DFT (PBEsol) predicts that C migration by the interstitial mechanism in diamond cubic Si (Fd-3m) (path: the lowest for long-range travel, charge 0) (remark: the same calculation in r2SCAN missed its lab check) has a lowest principal value of the saddle's elastic dipole less the ground state's orientation average (positive if it expands the crystal) of -12.3 eV, a middle principal value of the saddle's elastic dipole less the ground state's orientation average (positive if it expands the crystal) of -0.2 eV and a highest principal value of the saddle's elastic dipole less the ground state's orientation average (positive if it expands the crystal) of 3.4 eV.
hybrid DFT (HSE06) predicts that Si diffusing interstitially in cubic diamond (carbon) (path: the lowest for long-range travel, charge 0) (remark: a change of spin could lower the barrier; the same calculation in r2SCAN missed its lab check) has a lowest principal value of the saddle's elastic dipole less the ground state's orientation average (positive if it expands the crystal) of -42.8 eV, a middle principal value of the saddle's elastic dipole less the ground state's orientation average (positive if it expands the crystal) of 4.6 eV and a highest principal value of the saddle's elastic dipole less the ground state's orientation average (positive if it expands the crystal) of 26.2 eV.
DFT (r2SCAN) gives P diffusing interstitially in zinc-blende gallium arsenide (path: the lowest for long-range travel, charge -1) (remark: this method missed its lab check) a lowest principal value of the saddle's elastic dipole less the ground state's orientation average (positive if it expands the crystal) of -7.2 eV, a middle principal value of the saddle's elastic dipole less the ground state's orientation average (positive if it expands the crystal) of 3.6 eV and a highest principal value of the saddle's elastic dipole less the ground state's orientation average (positive if it expands the crystal) of 5.2 eV.
hybrid DFT (HSE06) gives Si migration by the interstitial mechanism in zinc-blende GaP (F-43m) (path: the lowest for long-range travel, charge 0) (remark: a rival form or path lies close; not checked against measurements) a lowest principal value of the saddle's elastic dipole less the ground state's orientation average (positive if it expands the crystal) of -5.8 eV, a middle principal value of the saddle's elastic dipole less the ground state's orientation average (positive if it expands the crystal) of -2.1 eV and a highest principal value of the saddle's elastic dipole less the ground state's orientation average (positive if it expands the crystal) of 0.3 eV.
DFT (PBEsol) predicts that Cu migration by the interstitial mechanism in HfZrO4 (Pc) (an ordered alloy, path: the lowest for long-range travel along one line, charge +2) (remark: a rival form or path lies close; the supercell may bias an open shell's anisotropy; not checked against measurements) has a lowest principal value of the saddle's elastic dipole less the ground state's orientation average (positive if it expands the crystal) of -3.4 eV, a middle principal value of the saddle's elastic dipole less the ground state's orientation average (positive if it expands the crystal) of 0.7 eV and a highest principal value of the saddle's elastic dipole less the ground state's orientation average (positive if it expands the crystal) of 10.5 eV.
DFT (PBEsol) predicts that C migration by the vacancy mechanism in HfO2 (Pca21) (path: the lowest for long-range travel along one line, on O's site, paired with a vacancy of O, charge 0) (remark: a rival form or path lies close; not checked against measurements) has a lowest principal value of the saddle's elastic dipole less the ground state's orientation average (positive if it expands the crystal) of -2.8 eV, a middle principal value of the saddle's elastic dipole less the ground state's orientation average (positive if it expands the crystal) of 9.0 eV and a highest principal value of the saddle's elastic dipole less the ground state's orientation average (positive if it expands the crystal) of 13.8 eV.
RPBE predicts that migration of the Pt_Ru–Va_Ru pair in hcp ruthenium (P63/mmc, No. 194) (path: the lowest for long-range travel within one plane) (remark: a rival form or path lies close; the same calculation in PBEsol missed its lab check) has a lowest principal value of the saddle's elastic dipole less the ground state's orientation average (positive if it expands the crystal) of 1.1 eV, a middle principal value of the saddle's elastic dipole less the ground state's orientation average (positive if it expands the crystal) of 5.8 eV and a highest principal value of the saddle's elastic dipole less the ground state's orientation average (positive if it expands the crystal) of 9.6 eV.
DFT (PBEsol) predicts that Pt diffusing interstitially in IGZO (P2/m, No. 10) (with its cations ordered, path: the lowest for long-range travel along one line, charge +2) (remark: a rival form or path lies close; not checked against measurements) has a lowest principal value of the saddle's elastic dipole less the ground state's orientation average (positive if it expands the crystal) of -4.6 eV, a middle principal value of the saddle's elastic dipole less the ground state's orientation average (positive if it expands the crystal) of 3.0 eV and a highest principal value of the saddle's elastic dipole less the ground state's orientation average (positive if it expands the crystal) of 5.8 eV.
DFT (r2SCAN) gives Cr diffusing interstitially in germanium-I (path: the lowest for long-range travel, charge +1) (remark: this method missed its lab check) a lowest principal value of the saddle's elastic dipole less the ground state's orientation average (positive if it expands the crystal) of 0.9 eV, a middle principal value of the saddle's elastic dipole less the ground state's orientation average (positive if it expands the crystal) of 3.3 eV and a highest principal value of the saddle's elastic dipole less the ground state's orientation average (positive if it expands the crystal) of 3.3 eV.
hybrid DFT (HSE06) gives Zn diffusing interstitially in α-alumina (path: the lowest for long-range travel, charge +2) (remark: a rival form or path lies close; not checked against measurements) a lowest principal value of the saddle's elastic dipole less the ground state's orientation average (positive if it expands the crystal) of 0.4 eV, a middle principal value of the saddle's elastic dipole less the ground state's orientation average (positive if it expands the crystal) of 9.2 eV and a highest principal value of the saddle's elastic dipole less the ground state's orientation average (positive if it expands the crystal) of 33.8 eV.
DFT (r2SCAN) predicts that migration of the Ru_Ta–Va_Ta pair in bcc tantalum (path: the lowest for long-range travel) (remark: the same calculation in PBEsol missed its lab check) has a lowest principal value of the saddle's elastic dipole less the ground state's orientation average (positive if it expands the crystal) of 0.7 eV, a middle principal value of the saddle's elastic dipole less the ground state's orientation average (positive if it expands the crystal) of 2.8 eV and a highest principal value of the saddle's elastic dipole less the ground state's orientation average (positive if it expands the crystal) of 2.8 eV.
DFT (PBEsol) gives Zn diffusing interstitially in monoclinic zirconia (path: the lowest for long-range travel within one plane, charge +2) (remark: a rival form or path lies close; not checked against measurements) a lowest principal value of the saddle's elastic dipole less the ground state's orientation average (positive if it expands the crystal) of -4.9 eV, a middle principal value of the saddle's elastic dipole less the ground state's orientation average (positive if it expands the crystal) of 15.9 eV and a highest principal value of the saddle's elastic dipole less the ground state's orientation average (positive if it expands the crystal) of 19.5 eV.
DFT (PBEsol) gives migration of the B_In–Va_In pair in zinc-blende indium phosphide (path: the lowest for long-range travel, charge -3) (remark: the same calculation in r2SCAN missed its lab check) a lowest principal value of the saddle's elastic dipole less the ground state's orientation average (positive if it expands the crystal) of 2.6 eV, a middle principal value of the saddle's elastic dipole less the ground state's orientation average (positive if it expands the crystal) of 5.7 eV and a highest principal value of the saddle's elastic dipole less the ground state's orientation average (positive if it expands the crystal) of 11.1 eV.
DFT (r2SCAN) predicts that Cl diffusing interstitially in cubic boron arsenide (path: the lowest for long-range travel, charge +1) (remark: not checked against measurements) has a lowest principal value of the saddle's elastic dipole less the ground state's orientation average (positive if it expands the crystal) of -6.1 eV, a middle principal value of the saddle's elastic dipole less the ground state's orientation average (positive if it expands the crystal) of -3.9 eV and a highest principal value of the saddle's elastic dipole less the ground state's orientation average (positive if it expands the crystal) of 15.0 eV.
RPBE predicts that O diffusing interstitially in aluminum (Fm-3m, No. 225) (path: the lowest for long-range travel) (remark: the same calculation in PBEsol missed its lab check) has a lowest principal value of the saddle's elastic dipole less the ground state's orientation average (positive if it expands the crystal) of -1.0 eV, a middle principal value of the saddle's elastic dipole less the ground state's orientation average (positive if it expands the crystal) of 1.6 eV and a highest principal value of the saddle's elastic dipole less the ground state's orientation average (positive if it expands the crystal) of 3.0 eV.
hybrid DFT (HSE06) predicts that migration of the Sb_Si–Va_Si pair in 4H-silicon carbide (P63mc, No. 186) (path: the lowest for long-range travel, charge -2) (remark: a rival form or path lies close; the supercell may bias an open shell's anisotropy; not checked against measurements) has a lowest principal value of the saddle's elastic dipole less the ground state's orientation average (positive if it expands the crystal) of -17.9 eV, a middle principal value of the saddle's elastic dipole less the ground state's orientation average (positive if it expands the crystal) of -5.1 eV and a highest principal value of the saddle's elastic dipole less the ground state's orientation average (positive if it expands the crystal) of 11.1 eV.
DFT (r2SCAN) gives migration of the Co_Cu–Va_Cu pair in copper (Fm-3m, No. 225) (path: the lowest for long-range travel) (remark: a rival form or path lies close; the same calculation in PBEsol missed its lab check) a lowest principal value of the saddle's elastic dipole less the ground state's orientation average (positive if it expands the crystal) of -0.9 eV, a middle principal value of the saddle's elastic dipole less the ground state's orientation average (positive if it expands the crystal) of 0.1 eV and a highest principal value of the saddle's elastic dipole less the ground state's orientation average (positive if it expands the crystal) of 5.9 eV.
DFT (PBEsol) gives He migration by the interstitial mechanism in bixbyite In2O3 (Ia-3) (path: the lowest for long-range travel, charge 0) (remark: not checked against measurements) a lowest principal value of the saddle's elastic dipole less the ground state's orientation average (positive if it expands the crystal) of -0.6 eV, a middle principal value of the saddle's elastic dipole less the ground state's orientation average (positive if it expands the crystal) of 3.7 eV and a highest principal value of the saddle's elastic dipole less the ground state's orientation average (positive if it expands the crystal) of 4.6 eV.
DFT (r2SCAN) predicts that migration of the In_W–Va_W pair in tungsten (Im-3m, No. 229) (path: the lowest for long-range travel) (remark: the same calculation in PBEsol missed its lab check) has a lowest principal value of the saddle's elastic dipole less the ground state's orientation average (positive if it expands the crystal) of -3.4 eV, a middle principal value of the saddle's elastic dipole less the ground state's orientation average (positive if it expands the crystal) of 2.0 eV and a highest principal value of the saddle's elastic dipole less the ground state's orientation average (positive if it expands the crystal) of 7.0 eV.
DFT (PBEsol) predicts that Ta migration by the vacancy mechanism in fluorite-type CoSi2 (Fm-3m) (path: the lowest for long-range travel, on Co's site, paired with a vacancy of Co) (remark: not checked against measurements) has a lowest principal value of the saddle's elastic dipole less the ground state's orientation average (positive if it expands the crystal) of -3.3 eV, a middle principal value of the saddle's elastic dipole less the ground state's orientation average (positive if it expands the crystal) of 8.2 eV and a highest principal value of the saddle's elastic dipole less the ground state's orientation average (positive if it expands the crystal) of 14.1 eV.
DFT (PBEsol) predicts that B diffusing interstitially in rock-salt titanium carbide (path: the lowest for long-range travel) (remark: not checked against measurements) has a lowest principal value of the saddle's elastic dipole less the ground state's orientation average (positive if it expands the crystal) of -2.6 eV, a middle principal value of the saddle's elastic dipole less the ground state's orientation average (positive if it expands the crystal) of 1.7 eV and a highest principal value of the saddle's elastic dipole less the ground state's orientation average (positive if it expands the crystal) of 16.7 eV.
hybrid DFT (HSE06) predicts that Ti diffusing interstitially in beta-gallium oxide (C2/m, No. 12) (path: the lowest for long-range travel along one line, charge +4) (remark: a rival form or path lies close; not checked against measurements) has a lowest principal value of the saddle's elastic dipole less the ground state's orientation average (positive if it expands the crystal) of -9.9 eV, a middle principal value of the saddle's elastic dipole less the ground state's orientation average (positive if it expands the crystal) of 0.1 eV and a highest principal value of the saddle's elastic dipole less the ground state's orientation average (positive if it expands the crystal) of 21.2 eV.
DFT (PBEsol) gives migration of the C_O–Va_O pair in anatase titanium dioxide (path: the lowest for long-range travel along one line, charge 0) (remark: a rival form or path lies close; not checked against measurements) a lowest principal value of the saddle's elastic dipole less the ground state's orientation average (positive if it expands the crystal) of -2.8 eV, a middle principal value of the saddle's elastic dipole less the ground state's orientation average (positive if it expands the crystal) of 0.3 eV and a highest principal value of the saddle's elastic dipole less the ground state's orientation average (positive if it expands the crystal) of 5.9 eV.
DFT (PBEsol) gives He migration by the interstitial mechanism in MnP-type NiSi (Pnma) (path: the lowest for long-range travel along one line) (remark: not checked against measurements) a lowest principal value of the saddle's elastic dipole less the ground state's orientation average (positive if it expands the crystal) of 1.8 eV, a middle principal value of the saddle's elastic dipole less the ground state's orientation average (positive if it expands the crystal) of 3.8 eV and a highest principal value of the saddle's elastic dipole less the ground state's orientation average (positive if it expands the crystal) of 5.7 eV.
RPBE gives migration of the Ru_Ag–Va_Ag pair in 3C-silver (path: the lowest for long-range travel) (remark: a rival form or path lies close; the same calculation in PBEsol missed its lab check) a lowest principal value of the saddle's elastic dipole less the ground state's orientation average (positive if it expands the crystal) of 0.2 eV, a middle principal value of the saddle's elastic dipole less the ground state's orientation average (positive if it expands the crystal) of 0.2 eV and a highest principal value of the saddle's elastic dipole less the ground state's orientation average (positive if it expands the crystal) of 6.3 eV.
RPBE predicts that O diffusing interstitially in rock-salt zirconium nitride (Fm-3m, No. 225) (path: the lowest for long-range travel) (remark: not checked against measurements) has a lowest principal value of the saddle's elastic dipole less the ground state's orientation average (positive if it expands the crystal) of -16.9 eV, a middle principal value of the saddle's elastic dipole less the ground state's orientation average (positive if it expands the crystal) of 11.8 eV and a highest principal value of the saddle's elastic dipole less the ground state's orientation average (positive if it expands the crystal) of 20.4 eV.
RPBE gives migration of the Ru_Ir–Va_Ir pair in fcc iridium (path: the lowest for long-range travel) (remark: a rival form or path lies close; the same calculation in PBEsol missed its lab check) a lowest principal value of the saddle's elastic dipole less the ground state's orientation average (positive if it expands the crystal) of 1.2 eV, a middle principal value of the saddle's elastic dipole less the ground state's orientation average (positive if it expands the crystal) of 4.8 eV and a highest principal value of the saddle's elastic dipole less the ground state's orientation average (positive if it expands the crystal) of 18.0 eV.
DFT (r2SCAN) gives Ga diffusing interstitially in hafnon (hafnium silicate) (path: the lowest for long-range travel along one line, charge +3) (remark: not checked against measurements) a lowest principal value of the saddle's elastic dipole less the ground state's orientation average (positive if it expands the crystal) of 0.1 eV, a middle principal value of the saddle's elastic dipole less the ground state's orientation average (positive if it expands the crystal) of 2.9 eV and a highest principal value of the saddle's elastic dipole less the ground state's orientation average (positive if it expands the crystal) of 3.3 eV.
DFT (PBEsol) predicts that migration of the Cu_Mo–Va_Mo pair in body-centered cubic molybdenum (path: the lowest for long-range travel) (remark: this method missed its lab check) has a lowest principal value of the saddle's elastic dipole less the ground state's orientation average (positive if it expands the crystal) of -4.7 eV, a middle principal value of the saddle's elastic dipole less the ground state's orientation average (positive if it expands the crystal) of 0.3 eV and a highest principal value of the saddle's elastic dipole less the ground state's orientation average (positive if it expands the crystal) of 1.7 eV.
DFT (r2SCAN) predicts that migration of the W_Nb–Va_Nb pair in niobium (Im-3m, No. 229) (path: the lowest for long-range travel) (remark: a rival form or path lies close; an unconfirmed saddle; the same calculation in PBEsol missed its lab check) has a lowest principal value of the saddle's elastic dipole less the ground state's orientation average (positive if it expands the crystal) of -6.0 eV, a middle principal value of the saddle's elastic dipole less the ground state's orientation average (positive if it expands the crystal) of 2.1 eV and a highest principal value of the saddle's elastic dipole less the ground state's orientation average (positive if it expands the crystal) of 2.1 eV.
RPBE gives migration of the Mo_Co–Va_Co pair in alpha-cobalt (path: the lowest for long-range travel) (remark: a rival form or path lies close; this method missed its lab check) a lowest principal value of the saddle's elastic dipole less the ground state's orientation average (positive if it expands the crystal) of -1.4 eV, a middle principal value of the saddle's elastic dipole less the ground state's orientation average (positive if it expands the crystal) of 3.9 eV and a highest principal value of the saddle's elastic dipole less the ground state's orientation average (positive if it expands the crystal) of 6.6 eV.
hybrid DFT (HSE06) predicts that migration of the Al_B–Va_B pair in cubic boron nitride (path: the lowest for long-range travel, charge -3) (remark: a rival form or path lies close; not checked against measurements) has a lowest principal value of the saddle's elastic dipole less the ground state's orientation average (positive if it expands the crystal) of -8.6 eV, a middle principal value of the saddle's elastic dipole less the ground state's orientation average (positive if it expands the crystal) of -4.8 eV and a highest principal value of the saddle's elastic dipole less the ground state's orientation average (positive if it expands the crystal) of 14.8 eV.